Calculated properties

According to r2SCAN-D4//ωB97X-D3(BJ), the gas-phase ion-pair formation e⁻ + ZrCl3(NEtMe) → ZrCl3⁻ + NEtMe⁺ (rearranged) + e⁻ (remark: not checked against measurements; a ground state's spin is unsure) has a thermochemical threshold energy at 0 K of 7.78 eV.

According to optB88-vdW//r2SCAN+rVV10, the reaction GeCl4 → GeCl3* + Cl* on a-Al2O3 with a surface OH coverage of 7.2 per nm² (1.11 nm² supercell) (remark: r2SCAN+rVV10 missed its lab check on barriers; a lower path may exist; includes a surface proton's move; one patch of a glass that a learned potential made; the saddle may be that of another motion; the slab has a lower form) has an activation barrier (from the adsorbed state) of 0.89 eV.